DFT results

RPA@r2SCAN gives ZrGaAl2 (space group I4/mmm) a formation energy of -0.5 eV/atom. GGA-PBEsol gives KSnH (space group P21/m) a formation energy of -0.2 eV/atom. r2SCAN meta-GGA predicts that La2RhIn4Ge2 (space group I4/mmm) has a formation energy of -0.7 eV/atom. TM predicts that Nb2VSnSe8 (space group P3m1) (remark: doubtful: it includes the strain energy of another functional's geometry) has a formation energy of -0.7 eV/atom. DFT-LDA predicts that La2IrIn8 (space group P4/mmm) (remark: doubtful: it includes the strain energy of another functional's geometry) has a formation energy of -0.5 eV/atom. SevenNet-l3i5+D3(BJ) (machine-learned potential) predicts that ZnHfO3 (space group Pnma) has a formation energy of -2.6 eV/atom. r2SCAN+rVV10 predicts that HfTi3MoTe10 (space group P3m1) (remark: doubtful: it includes the strain energy of another functional's geometry) has a formation energy of -0.7 eV/atom. PET-OMat-S (machine-learned potential) gives CuSnPAs (space group I2_12_12_1) a formation energy of 0.0 eV/atom. r2SCAN+rVV10 gives Au5Cd4 (space group I4/mmm) (remark: doubtful: it includes the strain energy of another functional's geometry) a formation energy of -0.1 eV/atom. rev-vdW-DF2 predicts that Sn2W2S3Se5 (space group P3m1) has a formation energy of -0.3 eV/atom. MACE-MPA-0 (machine-learned potential) predicts that FePtCuNi2 (space group Pm) (Pm order with 47% unlike pairs) has a formation energy of 0.0 eV/atom. HSE06 hybrid DFT predicts that NaLiZnTe2 (space group I-4m2) (remark: doubtful: it includes the strain energy of another functional's geometry) has a formation energy of -0.9 eV/atom.